Simulation summary

At the r2SCAN+rVV10 level, VCu3Ba2S6 (C2/c) shows a net moment of 0.00 μB per atom.
At the r2SCAN level, Nb7Fe6 (R-3m) shows a bulk modulus of 179 GPa.
According to r2SCAN+rVV10, the (012) surface of Nb8Fe (Fmmm) has a work function of 3.76 eV.
At the r2SCAN level, HoPd5As (P4/mmm) shows a density of 10.95 g/cm³, an energy above competing phases of -45 meV/atom and a states at Fermi level of 0.27 per eV per atom.
According to r2SCAN+rVV10, RuMg2Si2 (C2/m) has a shear modulus of 48 GPa and a Young's modulus of 125 GPa.
According to r2SCAN, MgSc3O (Pm-3m) has a phonon-limited resistivity at 300 K along the best direction in r2SCAN, with any correction for spin-orbit coupling of 27.90 μΩ cm.
According to r2SCAN+U, a (111)-oriented surface of β′-NiLiPO4 has a surface energy of 0.91 J/m².
According to r2SCAN+rVV10, Pd2LiSb (Fm-3m) has a ratio of the second-greatest to the greatest of the three principal plasma energies of 1, a share of sunlight that a flat surface absorbs of 32 %, a transmittance of daylight through a film 10 nm thick of 69 %, a plasmonic quality −ε1/ε2 at 633 nm of 1.47, a reflectance at 633 nm of 65 % and a contrast of the reflectance between polarisations at 633 nm of 0 points.